Calculated properties

According to PET-OMat-S (machine-learned potential), a neutral Hf-on-Zr antisite defect in YHf2Zr [Pmm2, no. 25] (32-atom cell, from the pure elements) has a formation energy of 0.0 eV.